anti-Ruddlesden-Popper Ba4Sb2O [I4/mmm], vacancy on the oxygen sublattice, defect formation energy minimized over growth conditions | r2SCAN+rVV10 with HSE06 band edges (remark: further charges may be stable; The perfect crystal gains by a distortion that a defect or a carrier set off in another calculation, so it is probably unstable at 0 K, and these numbers are for the undistorted form) | defect formation enthalpy with the Fermi energy at midgap -0.53 eV
triclinic ordered GeSe0.25S0.75 [P-1], substitutional fluorine on the selenium site, defect formation energy minimized over growth conditions | r2SCAN+rVV10 with HSE06 band edges (remark: further charges may be stable) | defect formation enthalpy with the Fermi energy at midgap 1.24 eV
orthorhombic Tm3B5O12 [Pmna], vacancy on the oxygen sublattice, 4h site at (0, 0.24, 0.93), under the most favorable growth conditions for the defect | r2SCAN with HSE06 band edges (remark: further charges may be stable) | defect formation enthalpy with the Fermi energy at midgap 1.75 eV
rhombohedral HgInAsSe [R3m], vacancy on the arsenic sublattice, defect formation energy minimized over growth conditions | r2SCAN+rVV10 with HSE06 band edges (remark: further charges may be stable) | defect formation enthalpy with the Fermi energy at midgap 1.90 eV